First-principles data

Task: estimate the RPBE on rescaled PBEsol geometries result for the open step along [11-2] on the N-terminated (111) surface of titanium nitride (TiN) (space group Fm-3m) (unreconstructed, one layer high) (remark: the same calculation in r2SCAN+rVV10 missed its lab check; a single point with large forces left, so relaxing it would change the energy; may include a rearrangement that the flat terrace's cell can't make; the unreconstructed terrace may be unstable against steps).
Answer: line energy of an isolated step (extrapolated from terraces 4.5 to 13.4 Å wide) -333.4 meV/Å

Task: estimate the DFT-PBEsol result for the [1-10] step on the (110) surface of iridium (Ir) (space group Fm-3m) (unreconstructed, one layer high) (remark: the same calculation in r2SCAN+rVV10 missed its lab check; not converged with the slab's thickness or the k-mesh; the unreconstructed terrace may be unstable against steps).
Answer: line energy of an isolated step (extrapolated from terraces 5.8 to 13.4 Å wide) -45.8 meV/Å